Compound	Case	Theory	Remark	Result
bare Ge(100), with buckled dimers (p(2×2))	reaction SiH(NMe2)3 → SiH(NMe2)2* + NMe2* (dissociative adsorption), 1.28 nm² cell	rev-vdW-DF2//r2SCAN+rVV10	r2SCAN+rVV10 missed its lab check on barriers; a higher saddle may lie on the way	transition-state energy relative to the adsorbed state 0.97 eV; TS energy vs. separated reactants -0.26 eV; activation energy of the reverse reaction 0.69 eV; effective energy barrier (largest climb from any state to any later state on the path) 0.97 eV
OH⁻-mediated Si–O bond scission in the SiO₂ model cluster SiF₃-OSi(OH)₃ in water	no further explicit waters, etchant at 1 mol/L, associative path	DLPNO-CCSD(T)/CBS//B3LYP-D4 plus ωB97M-V/SMD solvation	this method missed its lab check; the change with temperature is unreliable; with so few waters the barrier may be far off	log10 of the Eyring rate constant per bond (s⁻¹) at 80 °C and 1 M etchant 0.3
bare AlN(10-10)	etch step *Al + *NH2 + HBr(g) → *Al-Br + NH3(g) (HBr turning NH2 into NH3; once the site has reacted with 2 HBr), 0.93 nm² cell	r2SCAN+rVV10	-	zero-point contribution to the adsorption energy of the reactant 0.02 eV; zero-point energy correction to the reaction energy from separated reactants to separated products 0.04 eV
a shorted capacitor of polar (Pca21) Hf0.5Zr0.5O2 (001) between Mo(110) electrodes	8 cation planes thick, ordered alloy, bcc Mo strained to fit the film, abrupt single-domain model, polarization counted from cubic fluorite, with Nb in place of the metal of the electrode's first plane at its top interface, polarized toward the top interface, planes counted from the interface that the polarization points away from	r2SCAN+rVV10	not checked against measurements	layer-projected DOS at the Fermi energy, cation layer 7 0.013 per eV per cation; layer-projected DOS at the Fermi energy, cation layer 8 0.22 per eV per cation